{"formula": "NiPt₂(001)", "sg": "I4/mmm", "case": "16.5 Å thick film", "xc": "DFT-HSE06", "remark": "doubtful: it includes the strain energy of another functional's geometry", "surface energy γ [J/m^2]": 1.73}
{"formula": "MoRu₄Ti₅(101)", "sg": "P4/mmm", "case": "12.0 Å thick film", "xc": "DFT-r2SCAN", "surface energy γ [J/m^2]": 2.97}
{"formula": "Fe₂GaTi₃(110)", "sg": "P4/mmm", "case": "4.1 Å thick film", "xc": "DFT-PBEsol", "surface energy γ [J/m^2]": 2.12}
{"formula": "RbK2PtO4", "sg": "I-4m2", "case": "(100) surface, 6.3 Å film", "xc": "r²SCAN+D3(BJ)-ATM", "remark": "doubtful: it includes the strain energy of another functional's geometry", "surface energy γ [J/m^2]": 0.59}
{"formula": "NiPd₂(110)", "sg": "Immm", "case": "10.8 Å thick film", "xc": "MEAM (force field)", "surface energy γ [J/m^2]": 1.40}
{"formula": "Hf₂InZn(110)", "sg": "P4/mmm", "case": "6.4 Å thick film", "xc": "PET-OMAD-S (machine-learned potential)", "surface energy γ [J/m^2]": 1.62}
{"formula": "beta-P₂W(100)", "case": "7.9 Å thick film", "xc": "PET-OMAD-S (machine-learned potential)", "surface energy γ [J/m^2]": 2.47}
{"formula": "Hf5In", "sg": "P-62m", "case": "(10-10) surface, 14.1 Å film", "xc": "DFT (LDA)", "remark": "doubtful: it includes the strain energy of another functional's geometry", "surface energy γ [J/m^2]": 2.47}
{"formula": "AgGaSc₂(110)", "sg": "P4/mmm", "case": "9.3 Å thick film", "xc": "DFT-HSE06", "remark": "doubtful: it includes the strain energy of another functional's geometry", "surface energy γ [J/m^2]": 1.28}
{"formula": "CsCo2P2", "sg": "I4/mmm", "case": "(101) surface, 14.1 Å film", "xc": "DFT-PBEsol", "surface energy γ [J/m^2]": 1.09}
{"formula": "B20 CrGe(001)", "case": "9.4 Å thick film", "xc": "DFT-PBEsol", "remark": "doubtful", "surface energy γ [J/m^2]": 1.75}
{"formula": "AlBaZn₂(11-20)", "sg": "R3m", "case": "4.3 Å thick film", "xc": "DFT-HSE06", "remark": "doubtful: it includes the strain energy of another functional's geometry", "surface energy γ [J/m^2]": 0.64}